Calculations on the (11-1) face of CuAlSeS (Cc, No. 9) (terminated by Cu over S, from the bulk band edges) with r2SCAN meta-GGA yield an ionisation energy of 5.27 eV.
With r2SCAN+rVV10, we obtain for the (001) face of C₂₈H₂₈Cu₂I₂N₆S₂ (P-1, No. 2) (terminated by H (out of HS) over C, H, a half-occupied layer of H, C (out of CH₂) and NI, from the bulk band edges) an ionisation energy of 4.91 eV.
With HSE06 hybrid DFT, we obtain for the (201) face of Zn₂Te₃O₈ (C2/c, No. 15) (terminated by Te over O, O, 2 O and Zn, from the bulk band edges) an ionisation energy of 6.91 eV.
With r2SCAN meta-GGA, we obtain for the (110) surface of Ba2CaWO6 (I4/m) (ending in O over 2 Ba, from the bulk band edges) an ionisation energy of 4.48 eV.